When monoclinic Sn3Si2Ge2C3 (Cm) is calculated with DFT-HSE06 (remark: doubtful), the energy of mixing ΔE_mix (reference states: Sn3Si4C3 and Sn3Ge4C3, both in space group Cm) is 17.76 meV/atom.